Formula & Symmetry & Method & Remark & Formation energy [eV per atom] & lab value \\
\hline
Ni$_{3}$Pd & R-3m & WC & doubtful: it includes the strain energy of another functional's geometry & 0.09 & - \\
NiPtSi$_{2}$ & Cc & GGA-PBEsol & doubtful: it includes the strain energy of another functional's geometry & -0.65 & - \\
SrPbTi2O6 & I4mm & GGA-PBE & doubtful: it includes the strain energy of another functional's geometry & -2.72 & - \\
Ge$_{7}$Sn$_{3}$ & R3m & rev-vdW-DF2 & - & 0.05 & - \\
NbSe$_{10}$Ta$_{3}$ & Pmm2 & GGA-PBEsol & doubtful: it includes the strain energy of another functional's geometry & -0.34 & - \\
CaF$_{4}$Sr & P4/mmm & PBE+D3(BJ) & doubtful: it includes the strain energy of another functional's geometry & -3.96 & - \\
CaO$_{3}$Zr & P4mm & GGA-PBE & - & -3.19 & CaO3Zr (perovskite, Pnma): formation enthalpy = -1766.9 kJ/mol (298.15 K) \\
Ag$_{2}$AuZn & Pmm2 & PET-OMat-S (machine-learned potential) & - & -0.09 & - \\
InSbSe$_{2}$Te & R3m & revPBE & doubtful: it includes the strain energy of another functional's geometry & -0.28 & - \\
FeLi$_{2}$O$_{2}$ & P-3m1 & GGA-PBEsol & - & -1.49 & - \\
GaInS$_{2}$ & R3m & PET-OMat-S+D3(BJ) (machine-learned potential) & - & -0.63 & - \\
HoInO$_{8}$V$_{2}$ & P4/nnc & PBE+U & - & -2.60 & - \\